DFT results

According to r²SCAN+rVV10, Ni2S6Zr3 [#146] has a ΔE_f of -1.52 eV/atom.